| compound | space group | system | theory | remark | electron effective mass m* [m_0] |
|---|---|---|---|---|---|
| ordered Mg$_{0.25}$Zn$_{0.75}$SiN$_{2}$ | P1, #1 | - | PBEsol | - | 0.34 |
| ClCrO | Pmmn, #59 | 2D sheet, 2-layer slab | r2SCAN+rVV10 | - | 1.21 |
| Hf2GeSi3N8 | Cm | - | LDA | - | 0.38 |
| AlAs$_{3}$GaIn | Imm2, #44 | - | TPSS | - | 0.04 |
| ordered AlSb$_{0.5}$As$_{0.5}$ | Pmc2$_{1}$, #26 | - | PBE | - | 0.13 |
| ordered InBr$_{0.25}$Cl$_{0.75}$ | Cm, #8 | - | LDA | - | 0.26 |
| As$_{2}$Br$_{2}$SSe | P2$_{1}$/m, #11 | - | PBE+D3(BJ) | - | 0.33 |
| ordered K$_{0.5}$Na$_{0.5}$Bi$_{4}$O$_{6}$I | Immm, #71 | - | r2SCAN | - | 0.35 |
| InSbSeTe$_{2}$ | R3m, #160 | - | r2SCAN+D3(BJ) | doubtful: the gap is so narrow that the bands may be inverted | 0.17 |
| O$_{2}$Sn | P6$_{3}$mc, #186 | 2D sheet, 2-layer slab | LDA | - | 0.28 |
| AlInMgO$_{4}$ | R3m, #160 | - | r2SCAN | - | 0.33 |
| S$_{2}$W | P6$_{3}$/mmc, #194 | 2D sheet, 1L | LDA (VWN) | - | 0.31 |
| ordered MoS$_{0.5}$SeTe$_{0.5}$ | P2$_{1}$/m, #11 | - | r2SCAN | - | 0.67 |
| Al$_{3}$As$_{2}$P | Cmc2$_{1}$, #36 | - | r2SCAN | doubtful | 0.32 |
| InN$_{6}$Sc$_{5}$ | C2/m, #12 | - | optB88-vdW | - | 0.31 |
| ordered AlP$_{0.75}$As$_{0.25}$ | R3m, #160 | - | PBE | - | 0.33 |